HSE06 on r2SCAN geometries gives an H atom (neighbours In at 1.90 Å (which has 5 O), In at 1.92 Å (5 O); nearest O at 2.67 and 2.75 Å) at interstitial H (charge -1; as H on metal; nearest metals In at 1.9 Å, In at 1.9 Å, Ga at 3.2 Å, Ga at 3.2 Å and Zn at 3.3 Å) in low-density a-InGaZnO4 model with ρ = 4.75 g·cm⁻³ (remark: such values missed their lab check, which had only other elements; a learned potential made the glass; usually not the lowest form at this charge; includes a lasting rearrangement of the glass) a nuclear quadrupole coupling constant C_Q of ²H of 0.060 MHz and an electric field gradient asymmetry parameter of 0.21.